Computed values

formula; space group; theory; remark; result; measured
orthorhombic Ba₂GeSi₃; Pnma, No. 62; HSE06; -; "calculated direct band gap 1.24 eV; calculated SOC-corrected band gap 1.14 eV"; -
orthorhombic BaSc₂TeSe₂S; Cmcm, No. 63; r²SCAN; -; calculated direct band gap 1.44 eV; -
monoclinic Ca₂Ge₃O₈; C2/m, No. 12; HSE06; -; "calculated direct band gap 5.41 eV; mass density 4.68 g/cm³; E_compound − E_competing phases 16 meV/atom"; -
triclinic LiReO₄; P1̄, No. 2; HSE06; -; calculated direct band gap 5.48 eV; -
trigonal Mg₃In₆SnTe₆I₈; P3m1, No. 156; HSE06; -; "calculated direct band gap 1.58 eV; calculated SOC-corrected band gap 1.37 eV"; -
cubic Nd₃Sc₂Ga₃O₁₂; Ia3̄d, No. 230; HSE06; 4f levels left out; "calculated direct band gap 5.05 eV; calculated SOC-corrected band gap 5.02 eV"; -
Hg2In8SnSe3S13; Cm; HSE06; -; calculated direct band gap 1.11 eV; -
BiNb3O10; Fddd; HSE06; -; calculated direct band gap 2.20 eV; -
Tl3Y5O12; R-3; HSE06; -; "calculated direct band gap 2.84 eV; mass density 6.99 g/cm³"; -
trigonal BaY₂Hf₄Se₁₂; P3̄1m, No. 162; r2SCAN+rVV10; -; calculated direct band gap 2.12 eV; -
trigonal BaMn(SO₄)₂; P321, No. 150; r2SCAN+U; -; "calculated direct band gap 5.44 eV; calculated SOC-corrected band gap 5.33 eV"; -
tetragonal AgCdSCl; P4̄m2, No. 115; HSE06+D3; -; "calculated direct band gap 1.39 eV; calculated SOC-corrected band gap 1.37 eV; mass density 5.07 g/cm³; E_compound − E_competing phases 121 meV/atom"; -
tetragonal Lu₂Be₂SiO₇; P4̄2₁m, No. 113; r²SCAN; -; calculated direct band gap 5.70 eV; -
OsTeS; P213; r2SCAN+rVV10; -; calculated direct band gap 0.64 eV; -
rock-salt SnTe; -; HSEsol; -; "calculated direct band gap 0.07 eV; mass density 6.59 g/cm³; E_compound − E_competing phases -51 meV/atom"; band gap = 0.18 eV (NaCl type, 300 K), density = 6.445 g/cm³ (single crystal, 300 K)
rhombohedral La₂BiInN₂; R3m, No. 160; HSE06; -; "calculated direct band gap 0.94 eV; calculated SOC-corrected band gap 0.22 eV; mass density 7.09 g/cm³; E_compound − E_competing phases 26 meV/atom"; -
YSc3O6; Ia-3; HSE06; -; "calculated direct band gap 5.48 eV; calculated SOC-corrected band gap 5.43 eV; mass density 4.22 g/cm³; E_compound − E_competing phases 33 meV/atom"; -
zircon ThGeO₄; -; HSE06; -; "calculated direct band gap 6.01 eV; mass density 7.13 g/cm³"; density = 7.16 g/cm³ (zircon (β), X-ray density)
CuZn2AlSe4; I-42m; HSE06; -; "calculated direct band gap 2.30 eV; calculated SOC-corrected band gap 2.23 eV"; -
monoclinic GaSi₄H₃Se; P2₁/m, No. 11; HSE06; -; calculated direct band gap 2.49 eV; -
HgCd3O2F4; Ibca; HSE06; -; "calculated direct band gap 3.00 eV; calculated SOC-corrected band gap 2.97 eV"; -
monoclinic Al₄TiO₈; C2/m, No. 12; HSE06; -; calculated direct band gap 4.19 eV; -
tetragonal CsYTe₄; I4/mcm, No. 140; HSE06; -; "calculated direct band gap 1.48 eV; calculated SOC-corrected band gap 0.64 eV"; -
monoclinic InAlO₃; C2/m, No. 12; HSE06; -; calculated direct band gap 4.45 eV; -